Computed values

Within r²SCAN+U, BaMn$_{2}$F$_{6}$ in C2/m is found to have a largest local moment of 4.20 μ_B, a magnetisation μ$_{0M}$ of 0.00 T and an energy gain of the FM state over the most stable alternative spin configuration of -6 meV per magnetic atom.
RbNaCrO4 in P3 was studied in r2SCAN meta-GGA, where its cell volume per atom equals 16.0 Å^3/atom.
Within r2SCAN meta-GGA, K$_{2}$Pd$_{3}$O$_{6}$ in P$\bar{1}$ (remark: the magnetic order is undecided) is found to have a largest local moment of 0.50 μ_B, a magnetisation μ$_{0M}$ of 0.00 T and an energy gain of the FM state over the most stable alternative spin configuration of -1 meV per magnetic atom.
Na$_{2}$PrMn$_{2}$As$_{3}$ in I4/mmm was studied in r2SCAN meta-GGA (remark: 4f moments left out), where its magnetic moment per atom equals 0.00 Bohr magnetons per atom.
Tl$_{2}$ZnF$_{4}$ in I4/mmm was studied in HSE06 hybrid DFT, where its theoretical band-gap energy equals 4.91 eV.
RbSrF3 in R-3 was studied in r2SCAN meta-GGA, where its cell volume per atom equals 21.7 Å^3/atom.
Within r²SCAN+rVV10, CsRb$_{2}$GaO$_{3}$ in C2/m is found to have a cell volume per atom of 20.7 Å^3/atom.
half-Heusler HfCoSb was studied in HSE06 hybrid DFT, where its theoretical minimum direct band gap equals 2.49 eV.
HgIn2SiTe4 in I-42m was studied in r²SCAN+rVV10, where its cell volume per atom equals 30.6 Å^3/atom.
Within PBEsol against the same mixture relaxed again, CaEr$_{6}$Ir$_{2}$Po$_{2}$ in Imm2 (compare: mixture) is found to have a formation energy with respect to competing phases (PBEsol) of 60 meV/atom.
Within r²SCAN+rVV10, Li$_{2}$MgI$_{4}$ in I$\bar{4}$2m is found to have a magnetic moment per atom of 0.00 Bohr magnetons per atom.
Within r²SCAN+rVV10, LiVSe$_{2}$ in P$\bar{3}$m1 (remark: the magnetic order is undecided) is found to have a largest local moment of 1.84 μ_B, a magnetisation μ$_{0M}$ of 0.32 T, an abs(P(E$_{F}$)) of 100 % and an energy gain of the FM state over the most stable alternative spin configuration of 3 meV per magnetic atom.